Simulation summary

At the CCSD(T) with measured sublimation enthalpies level, the reaction Ru(Me-amd)2(CO)2(g) + chd(g) → Ru(s) + cyclo[CH2CH2CH2CH2CHCH](g) + 2 CH3NC(CH3)NCH2(g) + 2 CO(g) (Me-amd: N,N'-dimethylacetamidinate, chd: 1,3-cyclohexadiene) shows a reaction enthalpy at 298 K of 2.32 eV.